| formula | symmetry | case | functional | result |
|---|---|---|---|---|
| tetragonal Pb1 S4 Sr3 | P4/mmm, tetragonal | - | DFT-r2SCAN | second-order elastic constant C13 18.88 GPa; second-order elastic constant C33 122.8 GPa; second-order elastic constant C44 23.46 GPa; ν (Hill average) 0.244; isotropic aggregate V_P 4.653 km s⁻¹; transverse wave speed c_T in a polycrystalline solid 2.709 km s⁻¹ |
| tetragonal Be1 Co2 Si1 | P4/mmm, tetragonal | - | vdW-DF2 | second-order elastic constant C13 131.2 GPa; second-order elastic constant C33 317.8 GPa; second-order elastic constant C44 114.3 GPa; ν (Hill average) 0.289; isotropic aggregate V_P 7.023 km s⁻¹; transverse wave speed c_T in a polycrystalline solid 3.827 km s⁻¹ |
| hexagonal Ir1 K1 S2 | P6₃/mmc, hexagonal | - | DFT-HSE06 | second-order elastic constant C13 40.73 GPa; second-order elastic constant C33 92.69 GPa; second-order elastic constant C44 31.02 GPa; ν (Hill average) 0.268; isotropic aggregate V_P 4.667 km s⁻¹; transverse wave speed c_T in a polycrystalline solid 2.627 km s⁻¹ |
| tetragonal Cu2 Mg1 S4 Si1 | I4̄2m, tetragonal | - | DFT-r2SCAN | second-order elastic constant C13 65.22 GPa; second-order elastic constant C33 98.92 GPa; second-order elastic constant C44 43.30 GPa; ν (Hill average) 0.326; isotropic aggregate V_P 5.987 km s⁻¹; transverse wave speed c_T in a polycrystalline solid 3.040 km s⁻¹ |
| tetragonal Hf1 In1 Pd2 | P4/mmm, tetragonal | - | DFT-r2SCAN | second-order elastic constant C13 98.76 GPa; second-order elastic constant C33 161.9 GPa; second-order elastic constant C44 31.83 GPa; ν (Hill average) 0.365; isotropic aggregate V_P 3.914 km s⁻¹; transverse wave speed c_T in a polycrystalline solid 1.804 km s⁻¹ |
| tetragonal Br4 Ge1 Rb2 | I4/mmm, tetragonal | - | DFT-r2SCAN | second-order elastic constant C13 8.59 GPa; second-order elastic constant C33 35.29 GPa; second-order elastic constant C44 4.45 GPa; ν (Hill average) 0.306; isotropic aggregate V_P 2.841 km s⁻¹; transverse wave speed c_T in a polycrystalline solid 1.501 km s⁻¹ |
| tetragonal As1 B2 N1 | P4̄m2, tetragonal | - | DFT-r2SCAN | second-order elastic constant C13 108.3 GPa; second-order elastic constant C33 441.1 GPa; second-order elastic constant C44 157.4 GPa; ν (Hill average) 0.188; estimated Vickers hardness (empirical correlation) 25.68 GPa; isotropic aggregate V_P 9.551 km s⁻¹ |
| trigonal Co1 H6 K2 Ni1 | P3̄m1, trigonal | - | DFT-r2SCAN | second-order elastic constant C13 3.39 GPa; second-order elastic constant C33 196.2 GPa; second-order elastic constant C44 7.95 GPa; maximum site-projected spin moment 0.872 μB; ν (Hill average) 0.268; isotropic aggregate V_P 4.659 km s⁻¹ |
| tetragonal Ge6 Ir4 Mn1 | I4̄2m, tetragonal | on the lattice of MnCo4Ge6 | DFT-PBEsol | second-order elastic constant C13 300.9 GPa; second-order elastic constant C33 464.7 GPa; second-order elastic constant C44 90.60 GPa; maximum site-projected spin moment 3.810 μB; ν (Hill average) 0.400; isotropic aggregate V_P 5.970 km s⁻¹ |
| rhombohedral Ag3 Au1 S2 | R32, rhombohedral | - | DFT-PBEsol | second-order elastic constant C13 39.34 GPa; second-order elastic constant C33 69.81 GPa; second-order elastic constant C44 1.83 GPa; ν (Hill average) 0.450 |
| trigonal Co3 Fe2 Pt1 | P3m1, trigonal | - | DFT-PBEsol | second-order elastic constant C13 153.5 GPa; second-order elastic constant C33 389.7 GPa; second-order elastic constant C44 44.74 GPa; maximum site-projected spin moment 2.701 μB; ν (Hill average) 0.373; isotropic aggregate V_P 5.220 km s⁻¹ |
| tetragonal Eu3 Mg4 Y1 | P4/mmm, tetragonal | - | DFT-PBEsol | second-order elastic constant C13 24.37 GPa; second-order elastic constant C33 36.82 GPa; second-order elastic constant C44 33.65 GPa; maximum site-projected spin moment 6.936 μB; ν (Hill average) 0.245 |